compound; system; functional; calculated smallest direct gap [eV]
2H-chromium disulfide; +1.8% shear strain between [11-20] and [0001]; r²SCAN; 1.062